Computed values

We ran DFT-r2SCAN on Ti₆Ge₂Sb in P-62m and found that its titanium 3d density of states at the Fermi energy per eV per titanium atom is 0.60, its germanium 4s density of states at the Fermi energy per eV per germanium atom is 0.004, its germanium 4p density of states at the Fermi energy per eV per germanium atom is 0.085, its antimony 5s density of states at the Fermi energy per eV per antimony atom is 0.009 and its antimony 5p density of states at the Fermi energy per eV per antimony atom is 0.016.
We ran r²SCAN+rVV10 on C12H30N8O6Pt in P-1 and found that its energy spacing of the two uppermost valence bands is 0.61 eV.
We ran DFT-HSE06 on Co2PdRhO6 in R3 and found that its calculated electronic band gap is 1.79 eV.
When K₃NaNp₂S₆ in C2/m is calculated with r²SCAN+rVV10, the unsigned on-site spin magnetic moment (Np, w/ SOC) is 2.75 Bohr magnetons.